First-principles data

| Crystal | Symmetry | System | Theory | Remark | Result |
|---|---|---|---|---|---|
| Cu2 Ge4 Nb1 V1 | P4mm | point defect Ta_V, 1 in 4 | r²SCAN | - | average DOS within approximately ±0.4 eV of the Fermi level 0.264 states/eV per atom |
| Cu4 Hf2 Ni3 | C2/m | point defect Zr_Hf, 1 in 8 | r²SCAN | - | average DOS within approximately ±0.4 eV of the Fermi level 0.505 states/eV per atom |
| B2 cobalt aluminide | Pm-3m | point defect Pb_Al, 1 in 16 | HISS | - | average DOS within approximately ±0.4 eV of the Fermi level 0.335 states/eV per atom |
| Ag2 Au5 Pd2 | - | (001) slab, about 8 Å thick (on the ordered crystal's own axes), with Cu for the outermost Au | HSE | - | electron work function 4.28 eV |
| As2 B1 Rb3(110) | C2/c | 6.5 Å film | GGA-PBEsol | - | electron affinity χ 1.58 eV |
| Ag2 Al15 Ni1 Ti3 | Cm | - | EAM (force field) | doubtful: it relaxed to a cell whose proportions differ from the given one's by over 8% | isotropic shear modulus μ (Hill approximation) 27.09 GPa; E_Hill 72.82 GPa; largest normal-mode wavenumber at the simulation cell's Brillouin-zone center 291.0 cm⁻¹; mixing energy relative to TiNiAl5 and TiAgAl5 in the R3m structure 3.470 meV per atom; νH 0.344; polycrystalline longitudinal sound velocity 5.399 km s⁻¹ |
| Heusler TiCo2Al | Fm-3m | point defect Cr_Co, 1 in 16 | PBEsol+DMFT | - | maximum dynamically screened moment of a d shell in the paramagnetic state 1.605 Bohr magnetons; maximum equal-time d-shell moment 2.425 Bohr magnetons |
| pseudobrookite-type Sc2TiO5(001) | - | 10.0 Å film | HSE | - | calculated Eg 5.26 eV |
| cubic double perovskite strontium aluminum tantalate | - | point defect S_O, 8.33% S | mBEEF | - | calculated max. energy gap near EF 3.323 eV; calculated ε(lowest unoccupied) − ε(highest occupied) 3.323 eV |
| Al4 Pt1 Si1 | R-3m | - | r2SCAN+SOC | - | average DOS within approximately ±0.4 eV of the Fermi level 0.308 states/eV per atom |
| Ge2 La1 Pd1 Zn1 | I-4m2 | - | GGA-PBEsol | - | average DOS within approximately ±0.2 eV of the Fermi level 0.249 states/eV per atom; isotropic shear modulus μ (Hill approximation) 47.21 GPa; E_Hill 123.1 GPa; elastic constant C11 171.8 GPa; elastic constant C12 56.99 GPa; elastic constant C13 78.92 GPa |
| As1 La2 O2 P1 Pd2 | P4mm | - | GGA-PBEsol | - | average DOS within approximately ±0.4 eV of the Fermi level 0.410 states/eV per atom |